DFT results

formula; case; theory; remark; areal density of contacts from the film's Nb to the electrode's Sr [per nm²]; shortest length of contacts from the film's Nb to the electrode's Sr [Å]; mean length of contacts from the film's Nb to the electrode's Sr [Å]; areal density of contacts from the film's K to the electrode's Sr [per nm²]; shortest length of contacts from the film's K to the electrode's Sr [Å]; mean length of contacts from the film's K to the electrode's Sr [Å]
a shorted capacitor of tetragonal (P4mm) KNbO3 (001) between SrO-ended SrMoO3(001) electrodes; 17 cation planes thick, ending in NbO2, cubic perovskite SrMoO3 strained to fit the film, started as one domain, polarity named as it started, at the interface that the polarization points toward; r²SCAN+rVV10; "not checked against measurements; the film split into two opposed domains, so its polarization and field are only means"; 25.4; 3.47; 3.47; 6.3; 4.05; 4.05